[CCSD(T)//ωB97X-D3(BJ)] gaseous GaMe(nPr), name: methyl(propyl)gallium (remark: not checked against measurements): ionisation energy (vertical) = 6.79 eV, adiabatic ionization energy (AIE) = 5.79 eV, EA_vert = 0.66 eV, adiabatic electron affinity = 1.10 eV, vertical detachment energy of the anion = 1.39 eV
[RPBE] Ta vacancy at the Si-terminated Ta2Si(211) surface (CuAl2 structure), ideal cut (remark: not checked against measurements; another, rearranged cut of this plane is lower; this ideal face wouldn't be stable in equilibrium): effective energy of formation at 300 °C with respect to the bulk stoichiometric crystal = 0.11 eV
[r²SCAN+rVV10] ZrCp(NMe2)3 adsorbed on Si(100)-(2×1), with one H on each dimer atom, coverage 0.85 per nm², intact: nearest nonbonded approach of adsorbate N to surface H = 2.47 angstrom, largest Δd(Zr-C) on adsorption = -0.017 angstrom, largest Δd(C-H) on adsorption = 0.012 angstrom, largest Δd(Zr-N) on adsorption = 0.011 angstrom
[r²SCAN+rVV10] SiCl2 adsorbed on Ru(0001), with a quarter layer of O in hcp hollows (2×2), coverage 0.99 per nm², intact (remark: not checked against measurements; a bond of the surface opens): Ead (negative values indicate attraction to the surface) = -3.70 eV
[ωB97M-V//ωB97X-D3(BJ)] gaseous GaI3, name: gallium triiodide: E(cation, optimized) − E(cation, neutral geometry) = -0.50 eV, anion relaxation energy (E_relaxed − E_neutral geometry) = -1.23 eV
[HSE06 ΔSCF on r²SCAN+rVV10 geometries] bare TiO2 anatase (001) surface, surface O atom (bonded to 3 Ti; 0.9 Å below the surface's top heavy atom; one of 9 alike) (remark: the real surface's full reconstruction is left out): O 1s CEBE (vs. vacuum, calibrated to one measured line) = 535.09 eV, binding energy offset of the oxygen 1s photoemission peak from the substrate's own peak = -0.04 eV
[r2SCAN] polar orthorhombic (Pca21) ZrO2 with Sc on 12.5% of the cation sites and compensating vacancies on 3.12% of the O sites, stress-free, one quasi-random Zr28Sc4O62 cell (remark: not checked against measurements; the polar phase is strongly distorted): mean optical dielectric constant = 4.92
[r2SCAN] Al1 N2 Ti1 (I41/amd), point defect Co_{i}, an ordered alloy (remark: not checked against measurements): Co defect formation energy (reference: elemental bulk Co) = 6.43 eV
[harmonic transition-state theory on optB88-vdW//rev-vdW-DF2] surface step AlF* + H* → Al* + HF* on a NiAl(110) surface terminated by both Al and Ni (remark: the same calculation in rev-vdW-DF2 missed its lab check on barriers; no saddle was found on the path): base-10 logarithm of the per-site forward rate constant in s⁻¹ at 200 °C and unit coverages = -11.7, base-10 logarithm of the per-site forward rate constant in s⁻¹ at 300 °C and unit coverages = -7.0, base-10 logarithm of the per-site forward rate constant in s⁻¹ at 400 °C and unit coverages = -3.7
[r²SCAN+rVV10] orthorhombic (Pca2_1) Hf0.5Zr0.5O2(001) ferroelectric capacitor with W(110) electrodes at zero bias, 8 cation planes thick, ordered alloy, at +2% biaxial strain, bcc W strained to fit the film, abrupt single-domain model, polarization counted from cubic fluorite, at the interface that the polarization points toward (remark: not checked against measurements): Hf(film)–W(electrode) contacts per unit interface area = 13.3 per nm², shortest Hf(film)–W(electrode) distance = 2.85 angstrom, avg. contact length, film Hf to electrode W = 3.25 angstrom
[HSE06-D3(BJ)//r²SCAN+rVV10] Cu2O(100) with 5.6 bridging OH/nm² (model of native copper oxide), HfCl4 adsorbed on a full inhibitor layer of (dimethylamino)trimethylsilane (bound by SiMe3(NMe2) + H* → SiC3H9* + C2H7N; 2.8 per nm²), less one molecule per cell,, 1.43 nm² cell (remark: not checked against measurements; includes a rearrangement of the surface): adsorption energy for molecular (undissociated) adsorption, negative if favorable = -1.71 eV
[harmonic transition-state theory on RPBE//rev-vdW-DF2] bond scission of adsorbed MoO2I that gives MoO2* and I* on molybdenum (110) (remark: a bond is so stretched that an adsorbate may be little more than its pieces): decadic logarithm of the forward rate coefficient in s⁻¹ at 200 °C = 11.5, decadic logarithm of the forward rate coefficient in s⁻¹ at 300 °C = 11.6, decadic logarithm of the forward rate coefficient in s⁻¹ at 400 °C = 11.7